Calculated properties

When a neutral Ti antisite on the Zr site (Ti_Zr) (4-fold site) in Zr₃TiO₈ in I4̄2m, no. 121 (24-atom host supercell) is calculated with HSEsol, the computed largest energy gap near the Fermi level is 4.681 eV and the computed occupied-unoccupied gap is 4.681 eV. We ran PW91 on substitutional Pt on the Fe site (Pt_Fe) (8-fold site) in Fe₅Rh₄Co in P4/m, no. 83 (20% Pt substitution) (remark: doubtful: the average over energy may be far from the value at the Fermi level itself, and can even change the other way) and found that its electronic density of states near the Fermi level (within about 0.4 eV) is 1.031 states/eV per atom and its spin polarization ratio near the Fermi energy is -22.37 %. We ran DFT-LDA on Li₄Ta₃NbO₁₂ in R3, no. 146 (remark: doubtful: it includes the strain energy of another functional's geometry) and found that its enthalpy of mixing ΔH_mix from the R3c end members LiTaO₃ and LiNbO₃ is 0.823 meV atom⁻¹. When Cd2STe in P3m1 is calculated with DFT (PBEsol), the cell length a is 4.338 Å, the c lattice constant is 7.125 Å, the calculated density is 5.499 g/cm³, the ⟨d_NN⟩ is 2.592 Å and the minimum distance between any two atoms is 2.513 Å. We ran HSE06+D3(BJ) on a neutral F interstitial (Fᵢ) in theta-Al₂O₃ (30-atom host supercell) and found that its computed largest energy gap near the Fermi level is 5.491 eV, its computed occupied-unoccupied gap is 0.619 eV, its net spin magnetic moment per cell is 1 μB and its max. atomic spin moment m_s is 0.457 μB. Experimentally, undoped Al2O3 (θ, C2/m) has a band gap of 7.4 eV. When Zn₃SnTe₄ in Pm3̄m, no. 221 is calculated with LDA (VWN), the computed band gap is 0.00 eV. We ran DFT (PBEsol) on a neutral vacant O site (Va_O) (next to 2 Zr) in HfZrO₄ in P4̄m2, no. 115 (vs. pure elements, 24 atoms/cell) and found that its ΔE_f is 6.06 eV. When Nb₂ZrTiO₈ in I4/mmm, no. 139 is calculated with DFT (PBEsol), the calculated density is 6.234 g/cm³, the ⟨d_NN⟩ is 2.132 Å, the cell length a is 4.944 Å, the c lattice constant is 9.871 Å, the average bond length from Zr to its 8 closest atoms is 2.171 Å and the average bond length from Ti to its 8 closest atoms is 2.132 Å. When TiBr₃Cl in P2, no. 3 is calculated with vdW-DF-cx, the cell volume per atom is 28.1 A^3/atom. We ran DFT (PBE) on the (110) surface of zinc-blende InP in F-43m (16.6 Å film) and found that its E_vac − E_VBM is 5.16 eV. Measurements on it find an ionisation energy of 5.69 eV ((110) face, photothreshold). We ran PBE+D4 on a neutral S vacancy in Zn2STe in R3m (28-atom cell, from the pure elements) (remark: doubtful: it includes the strain energy of another functional's geometry) and found that its ΔE_f is 3.46 eV. We ran r2SCAN meta-GGA on the (11-20) surface of CdZnSeTe in R3m (10.9 Å film) (remark: doubtful: it includes the strain energy of another functional's geometry) and found that its E_surf is 0.34 J m⁻². We ran DFT (PBEsol) on Li₃AlGa₂O₆ in C2/m, no. 12 and found that its harmonic mean of the directional hole effective masses is 1.603 m₀, its G_H is 88.32 GPa, its Hill-averaged Young's modulus is 218.4 GPa, its highest zone-center phonon frequency of the computed cell is 603.0 cm^-1, its enthalpy of mixing ΔH_mix from the R3̄m end members LiGaO₂ and LiAlO₂ is 7.131 meV atom⁻¹ and its Poisson's ratio (Hill) is 0.237. When the (11-20) surface of SbAs in R3m (10.1 Å film) is calculated with AM05, the CBM depth below vacuum is 4.36 eV. We ran DFT (PBE) on Ta₃TiC₄ in Pm3̄m, no. 221 (remark: doubtful) and found that its electronic density of states near the Fermi level (within about 0.4 eV) is 0.333 states/eV per atom. We ran DFT (PBEsol) on InGaAl2Sb3As in Pm and found that its ΔH_f is -0.13 eV per atom.